First-principles data

1. ordered Ba0.5Ca0.5Mo2O4 (Amm2, No. 38): r²SCAN calculated band gap Eg 0.00 eV
2. KHBr2 (R-3m, No. 166): LDA (remark: doubtful: it includes the strain energy of another functional's geometry) formation energy -1.22 eV per atom
3. B5N4As (I-4, No. 82), fixed B5N4P cell: HSE06 calculated band gap Eg 4.22 eV
4. Sn3As4 (P-43m, No. 215): M08-SO calculated lowest direct bandgap 2.442 eV